DFT results

Q: What does DFT (PBE) give for IrRu3 [Imm2, orthorhombic] (remark: doubtful: it includes the strain energy of another functional's geometry)?
A: The mixing energy relative to Ru and Ir in the P63/mmc structure is -63.85 meV/atom.